Relaxed structures from a DFT study of a Si vacancy near the interface of nitrided SiO2 on the polar faces of 4H-SiC

They can include metastable forms and reference structures, such as a clean host or a free molecule. Learned potentials proposed many of the starting structures, and made any amorphous part.

A periodic cell (C166H6N26O124Si243, charge -1, net moment 3 μB), relaxed in HSE06:
565
Lattice="10.6704 11.089 0 -11.524 11.089 0 -0.4669 -0.38 26.8402" pbc="T T T"
C -3.534 11.789 0.564
C 7.564 11.789 0.557
C 3.289 7.292 0.708
C 0.205 7.945 0.698
C 1.607 13.149 0.733
C -9.49 13.153 0.727
C 2.865 18.379 0.704
C -0.219 19.033 0.69
C -0.965 2.942 0.816
C -4.76 6.517 0.769
C -1.393 14.028 0.824
C -5.187 17.606 0.765
C 1.216 5.06 0.886
N -2.723 8.786 0.914
N 8.375 8.785 0.901
N -5.69 9.565 0.897
N 5.402 9.564 0.886
N -0.552 10.97 0.923
N 10.547 10.97 0.91
C 0.791 16.146 0.882
N -1.848 5.824 1.031
N -8.644 10.249 0.96
N 2.45 10.248 0.965
N -6.515 12.466 0.952
N 4.583 12.464 0.951
N -4.426 14.697 0.998
N 6.672 14.696 0.996
N -7.328 15.374 0.998
N 3.771 15.371 0.998
N -2.274 16.912 1.028
Si -6.07 7.854 1.312
Si 5.027 7.854 1.309
Si -1.051 9.288 1.32
Si -3.994 10.006 1.283
Si 7.103 10.003 1.274
Si -1.793 12.223 1.334
Si 9.308 12.223 1.325
Si 1.567 19.636 1.348
Si -1.476 20.376 1.314
Si 0.767 3.333 1.445
Si 2.947 5.517 1.447
Si -3.05 7.076 1.426
Si 1.992 8.55 1.353
Si -6.96 10.757 1.393
Si 4.141 10.756 1.389
Si -9.946 11.414 1.378
Si 1.152 11.412 1.383
Si -4.841 12.993 1.377
Si 6.259 12.989 1.375
Si -7.762 13.679 1.389
Si 3.338 13.677 1.39
Si 0.341 14.422 1.449
Si 2.521 16.605 1.447
Si -3.477 18.167 1.423
Si -2.319 4.135 1.456
Si -0.16 6.25 1.489
Si -2.746 15.229 1.46
Si -5.679 15.868 1.46
Si 5.418 15.865 1.46
Si -0.584 17.34 1.486
C -6.104 7.773 3.22
C 4.991 7.774 3.217
C 1.99 8.497 3.245
C -0.972 9.239 3.228
C -3.969 10.03 3.206
C 7.125 10.026 3.186
C -1.84 12.224 3.233
C 9.261 12.226 3.215
C 1.566 19.581 3.232
C -1.398 20.33 3.22
C 0.747 3.335 3.308
C -2.264 4.087 3.318
C 2.882 5.565 3.311
C -0.12 6.289 3.336
C -3.119 7.057 3.297
C -6.958 10.733 3.273
C 4.142 10.732 3.27
C -9.947 11.472 3.255
C 1.152 11.468 3.268
C -4.812 12.946 3.263
C 6.288 12.942 3.261
C -7.811 13.68 3.278
C 3.289 13.679 3.279
C 0.321 14.423 3.311
C -2.691 15.181 3.322
C -5.666 15.92 3.321
C 5.432 15.916 3.321
C 2.458 16.652 3.311
C -0.542 17.379 3.327
C -3.548 18.15 3.286
Si 0.299 1.601 3.896
Si 2.454 3.829 3.928
Si -0.549 4.56 3.937
Si -3.539 5.328 3.938
Si 4.584 6.064 3.921
Si 1.591 6.787 3.923
Si -1.409 7.539 3.92
Si -4.4 8.298 3.877
Si 6.702 8.3 3.873
Si -7.396 9.003 3.884
Si 3.709 9.005 3.88
Si 0.721 9.739 3.888
Si -2.26 10.488 3.862
Si 8.838 10.486 3.855
Si -5.251 11.23 3.897
Si 5.855 11.224 3.896
Si -8.245 11.957 3.912
Si 2.861 11.957 3.908
Si -0.126 12.696 3.901
Si -3.117 13.446 3.908
Si 7.987 13.436 3.907
Si -6.098 14.181 3.915
Si 5.004 14.175 3.915
Si 2.029 14.919 3.929
Si -0.974 15.659 3.943
Si -3.964 16.428 3.942
Si 4.157 17.151 3.922
Si 1.162 17.878 3.922
Si -1.832 18.639 3.93
Si 0.291 20.826 3.89
C -10.219 9.774 5.723
C 8.713 10.592 5.692
C 0.302 1.613 5.785
C 2.447 3.837 5.808
C -0.547 4.572 5.813
C -3.539 5.328 5.815
C 4.577 6.063 5.805
C 1.587 6.791 5.81
C -1.409 7.538 5.804
C -4.398 8.283 5.782
C 6.686 8.28 5.778
C -7.376 8.995 5.788
C 3.706 9.002 5.784
C 0.725 9.735 5.783
C -2.262 10.48 5.765
C -5.25 11.227 5.794
C 5.835 11.223 5.794
C -8.232 11.973 5.802
C 2.858 11.961 5.799
C -0.127 12.692 5.789
C -3.112 13.442 5.797
C 7.988 13.451 5.797
C -6.092 14.184 5.8
C 5.008 14.18 5.8
C 2.024 14.92 5.809
C -0.966 15.651 5.818
C -3.977 16.413 5.819
C 4.157 17.149 5.806
C 1.168 17.873 5.808
C -1.871 18.491 5.755
Si 0.736 3.333 6.413
Si -2.263 4.086 6.412
Si 2.876 5.563 6.421
Si -0.128 6.304 6.416
Si -3.118 7.051 6.425
Si -6.099 7.781 6.425
Si 4.994 7.784 6.423
Si 2.007 8.512 6.428
Si -0.981 9.259 6.417
Si -3.971 10 6.412
Si 7.136 9.988 6.413
Si -6.964 10.726 6.417
Si 4.137 10.728 6.419
Si -9.957 11.452 6.407
Si 1.153 11.458 6.404
Si -1.835 12.2 6.399
Si 9.273 12.186 6.401
Si -4.818 12.95 6.422
Si 6.286 12.942 6.42
Si -7.796 13.69 6.417
Si 3.304 13.687 6.417
Si 0.312 14.421 6.415
Si -2.689 15.182 6.411
Si -5.673 15.913 6.428
Si 5.427 15.91 6.427
Si 2.451 16.651 6.421
Si -0.552 17.409 6.421
Si -3.54 18.155 6.429
Si 1.569 19.596 6.432
C -1.406 1.105 8.278
C 0.737 3.338 8.296
C -2.269 4.091 8.284
C -5.247 4.82 8.316
C 2.878 5.563 8.3
C -0.133 6.31 8.292
C -3.115 7.045 8.317
C -6.101 7.775 8.316
C 4.99 7.777 8.315
C -9.086 8.506 8.329
C 2.004 8.511 8.326
C -0.979 9.261 8.31
C -3.971 9.995 8.306
C 7.123 9.992 8.306
C -6.959 10.726 8.315
C 4.137 10.725 8.316
C -9.938 11.456 8.285
C 1.157 11.452 8.284
C -1.835 12.193 8.278
C 6.282 12.949 8.311
C -4.818 12.952 8.312
C -7.79 13.694 8.296
C 3.309 13.69 8.295
C 0.313 14.422 8.297
C -2.696 15.18 8.284
C -5.679 15.91 8.317
C 2.455 16.649 8.3
C -0.555 17.393 8.296
C -3.548 18.132 8.32
C -1.402 20.344 8.483
Si -1.004 2.834 8.864
Si -3.964 3.589 8.935
Si 1.164 5.095 8.89
Si -1.828 5.804 8.933
Si -4.824 6.545 8.945
Si -2.686 8.773 8.94
Si -5.679 9.494 8.946
Si 5.422 9.494 8.946
Si -11.639 10.981 8.925
Si -0.544 10.984 8.935
Si -3.538 11.719 8.934
Si 7.565 11.712 8.931
Si -6.528 12.454 8.938
Si 4.574 12.452 8.938
Si -9.488 13.164 8.887
Si 1.61 13.166 8.887
Si -1.431 13.929 8.864
Si -4.392 14.684 8.935
Si 3.719 15.414 8.949
Si 0.738 16.185 8.89
Si -2.254 16.9 8.931
Si -5.251 17.635 8.945
Si -0.132 19.107 8.947
Si -3.111 19.859 8.93
Si -7.808 7.278 8.957
Si 3.289 7.279 8.957
Si 0.292 8.022 8.952
Si -8.672 10.232 8.953
Si 2.43 10.234 8.956
Si -7.379 15.415 8.95
C -1.012 2.837 10.714
C -9.476 13.158 10.748
C 1.621 13.154 10.748
C -1.438 13.924 10.714
C -3.958 3.597 10.83
C 1.166 5.109 10.751
C -1.825 5.802 10.835
C -4.82 6.544 10.841
C -2.683 8.78 10.833
C 8.403 8.776 10.842
C -5.683 9.483 10.847
C 5.411 9.483 10.848
C -11.629 11.003 10.848
C -0.536 10.992 10.84
C -3.536 11.723 10.831
C 7.563 11.721 10.831
C -6.532 12.455 10.834
C 4.567 12.454 10.834
C -4.386 14.687 10.83
C 0.742 16.194 10.752
C -2.251 16.891 10.835
C -5.251 17.632 10.842
C -7.814 7.268 10.866
C 3.279 7.27 10.864
C 0.278 8.018 10.861
C -8.675 10.228 10.867
C 2.422 10.228 10.867
C -7.377 15.418 10.859
C 3.722 15.416 10.858
C -0.138 19.096 10.872
Si 0.732 3.334 11.139
Si 0.307 14.423 11.139
Si -1.386 1.144 11.434
Si -2.23 4.063 11.434
Si -3.106 7.048 11.433
Si -1.815 12.234 11.432
Si -4.825 12.963 11.436
Si 6.275 12.96 11.436
Si -2.657 15.155 11.433
Si -3.535 18.138 11.434
Si -5.231 4.821 11.476
Si 2.844 5.541 11.488
Si -0.12 6.276 11.486
Si -6.111 7.75 11.491
Si 4.986 7.751 11.491
Si -9.112 8.492 11.487
Si 1.984 8.495 11.484
Si -0.98 9.282 11.472
Si -3.979 10.001 11.45
Si 7.118 9.998 11.452
Si -6.96 10.725 11.458
Si 4.14 10.725 11.458
Si -9.935 11.485 11.501
Si 1.163 11.484 11.5
Si -7.82 13.69 11.459
Si 3.279 13.688 11.459
Si -5.659 15.912 11.476
Si 2.419 16.629 11.488
Si -0.545 17.364 11.488
Si -1.406 20.369 11.457
C 0.734 3.329 12.863
C 0.307 14.416 12.864
C -1.372 1.174 13.334
C -3.098 7.06 13.297
C -3.989 10.011 13.337
C 7.106 10.011 13.34
C -1.797 12.261 13.331
C -4.841 12.975 13.306
C 6.256 12.975 13.306
C -3.526 18.147 13.3
C -2.194 4.051 13.353
C -5.191 4.832 13.392
C 2.823 5.502 13.427
C -0.129 6.252 13.44
C -6.128 7.722 13.414
C 4.967 7.721 13.414
C -9.128 8.484 13.374
C 1.966 8.484 13.37
C -0.987 9.314 13.382
C -6.961 10.712 13.351
C 4.135 10.712 13.35
C -7.836 13.703 13.369
C 3.261 13.702 13.368
C -2.621 15.139 13.352
C -5.618 15.921 13.393
C 2.397 16.59 13.428
C -0.556 17.338 13.444
C -1.413 20.403 13.38
C -9.932 11.508 13.493
C 1.164 11.507 13.489
Si 0.357 1.84 13.886
Si -2.691 2.359 13.919
Si 2.209 3.736 13.879
Si -0.374 4.382 13.889
Si -3.432 5.333 13.917
Si -7.414 8.983 13.927
Si 3.683 8.983 13.924
Si -2.296 10.556 13.938
Si 8.802 10.555 13.938
Si -5.271 11.252 13.939
Si 5.827 11.252 13.94
Si -0.07 12.93 13.886
Si -3.118 13.448 13.918
Si 1.783 14.825 13.879
Si -0.801 15.471 13.89
Si -3.858 16.422 13.919
Si -1.846 18.674 13.949
Si -1.42 7.584 13.951
Si -4.398 8.265 13.963
Si 6.699 8.265 13.964
Si -8.191 11.979 14.001
Si 2.906 11.979 13.999
Si -6.103 14.218 13.984
Si 4.994 14.217 13.984
Si -6.546 5.962 14.051
Si 4.551 5.961 14.051
Si 1.565 6.733 14.079
Si -10.382 9.744 14.06
Si 0.716 9.745 14.061
Si 1.138 17.822 14.08
C 0.733 3.301 15.176
C 0.306 14.387 15.177
H -4.381 8.262 15.444
H 6.711 8.26 15.445
O -3.136 5.458 15.531
O 3.482 8.942 15.547
O -3.561 16.543 15.533
O -2.713 2.195 15.559
O -7.61 8.941 15.551
O -2.549 10.742 15.573
O 8.546 10.743 15.574
O -7.882 12.063 15.625
O 3.211 12.063 15.624
O -3.135 13.282 15.558
O 4.548 5.674 15.693
N -1.589 7.781 15.665
N -5.224 11.505 15.682
N 5.87 11.506 15.683
N -6.149 14.196 15.748
N 4.945 14.196 15.748
O 4.125 16.765 15.693
N -2.015 18.869 15.665
N 0.734 9.431 15.808
N 0.309 20.519 15.809
N 1.629 6.8 15.86
N 1.205 17.888 15.861
Si -3.604 11.848 16.181
Si 7.491 11.848 16.181
H 0.717 3.274 16.264
Si -8.969 8.442 16.28
Si 2.126 8.443 16.28
Si -6.467 12.559 16.284
Si 4.627 12.559 16.284
H 0.29 14.358 16.264
Si -2.105 6.325 16.424
Si -2.53 17.413 16.423
O -0.736 5.45 16.699
Si -0.617 8.78 16.69
Si -6.509 15.585 16.728
Si 4.588 15.586 16.728
O -1.161 16.538 16.699
Si -1.043 19.867 16.69
Si 0.609 6.265 17.175
Si 0.184 17.353 17.175
O -4.972 5.178 17.707
O -2.871 6.771 17.745
O 0.028 7.689 17.719
O -5.399 16.267 17.706
O -3.297 17.86 17.744
O -0.398 18.777 17.72
O -8.52 8.444 17.811
O 2.576 8.446 17.81
O -1.313 9.701 17.823
O -3.61 11.961 17.761
O 7.484 11.961 17.761
O -7.594 15.021 17.838
O 3.502 15.023 17.839
O -1.74 20.788 17.823
O -6.619 12.608 17.901
O 4.473 12.608 17.9
Si -4.216 6.348 18.518
Si -4.641 17.436 18.517
O 1.154 5.666 18.605
O 0.729 16.753 18.605
O -5.13 7.674 18.694
O 5.968 7.672 18.697
Si -7.523 13.674 18.748
Si 3.571 13.676 18.749
O 0.283 0.663 18.824
O -0.147 11.753 18.827
O -9.007 13.079 18.956
O 2.086 13.081 18.956
Si -1.082 10.48 19.213
Si -1.507 21.569 19.212
Si -8.634 8.861 19.348
Si 2.463 8.864 19.347
O -5.068 10.338 19.306
O 6.032 10.336 19.308
Si -3.902 11.469 19.259
Si 7.196 11.469 19.259
O -9.025 10.427 19.385
O 2.07 10.43 19.384
Si -9.802 11.836 19.567
Si 1.293 11.838 19.568
Si -5.563 8.84 19.731
Si 5.535 8.839 19.733
O -2.525 10.836 19.769
O 8.576 10.841 19.769
O -3.653 5.811 19.926
O -4.078 16.893 19.923
Si 0.68 6.385 20.022
O -7.152 8.776 19.971
O 3.945 8.777 19.969
Si 0.255 17.47 20.022
O -0.956 6.211 20.12
O 1.427 7.845 20.079
O -4.11 12.81 20.13
O 6.984 12.811 20.128
O -1.381 17.297 20.121
O 1.002 18.931 20.081
O -6.905 13.871 20.219
O 4.188 13.873 20.22
O -0.378 9.835 20.563
O -0.803 20.923 20.561
Si -2.292 5.509 20.746
Si -2.717 16.596 20.746
O -2.175 3.881 20.844
O -2.599 14.968 20.848
O -4.885 8.467 21.14
O 6.209 8.465 21.144
O -10.11 11.974 21.164
O 0.986 11.975 21.165
Si -3.184 2.701 21.326
Si -3.61 13.789 21.329
O 1.186 5.679 21.394
O 0.763 16.761 21.393
Si -6.397 13.698 21.739
Si 4.699 13.697 21.739
Si -10.889 10.699 21.828
Si 0.208 10.7 21.829
O -4.979 14.471 21.881
O 6.116 14.471 21.88
O -2.529 6.105 22.219
O -3.476 10.411 22.159
O 7.62 10.412 22.155
O -6.078 12.166 22.173
O 5.019 12.163 22.168
O -2.958 17.196 22.216
O -2.461 1.833 22.489
Si -4.481 9.205 22.5
Si 6.617 9.206 22.502
O -2.889 12.921 22.494
O -7.534 14.209 22.749
O -0.572 0.07 22.771
O -9.836 9.937 22.796
O 1.261 9.938 22.797
O -0.998 11.16 22.773
O 3.566 14.204 22.754
Si 1.29 5.784 22.999
Si -2.556 11.421 23.006
Si 8.541 11.421 23.002
Si 0.864 16.867 22.998
O -5.758 9.819 23.263
O 5.34 9.82 23.266
O -3.752 8.144 23.426
O 7.348 8.147 23.428
O 1.84 4.37 23.517
Si -3.361 6.595 23.492
O 2.334 6.922 23.46
Si -6.23 11.328 23.55
Si 4.868 11.33 23.548
O 1.418 15.456 23.519
Si -3.789 17.684 23.49
O 1.905 18.008 23.458
O -4.692 5.697 23.689
O -5.124 16.79 23.683
O -0.522 17.191 23.749
O -0.093 6.113 23.754
O -7.79 11.305 23.877
O 3.307 11.307 23.875
Si 3.186 3.665 24.029
Si 2.762 14.751 24.033
Si -9.06 10.368 24.16
Si 2.038 10.369 24.159
O -2.908 11.102 24.568
O 8.187 11.105 24.564
O -6.514 7.317 24.666
O 4.582 7.32 24.672
O 4.193 4.688 24.768
Si -5.806 5.867 24.836
Si 5.289 5.868 24.834
O -2.451 6.54 24.804
Si -8.108 7.526 24.794
Si 2.989 7.529 24.797
O -5.377 11.956 24.794
O 5.72 11.963 24.789
O 3.772 15.772 24.773
O -2.879 17.62 24.802
O -8.538 9.057 24.919
O 2.559 9.06 24.921
Si -0.969 6.05 25.113
O -10.007 11.237 25.127
O 1.091 11.235 25.129
O -8.878 13.635 25.062
O 2.218 13.634 25.069
Si -1.396 17.133 25.111
O -0.045 2.173 25.228
O -0.473 13.257 25.235
O -2.814 2.361 25.362
O -3.241 13.446 25.369
O -1.121 4.473 25.483
Si -3.917 11.95 25.531
Si 7.18 11.954 25.527
O -1.548 15.556 25.485
Si 1.431 1.664 25.694
Si 1.005 12.751 25.698
Si -1.357 2.914 25.844
Si -1.785 13.999 25.85
O 2.548 6.724 26.141
O -0.298 7.142 26.144
O 2.13 17.806 26.137
O -0.72 18.226 26.135
O -4.999 5.884 26.226
O -5.429 16.967 26.223
H 0.788 4.687 26.637
H 0.367 15.767 26.633
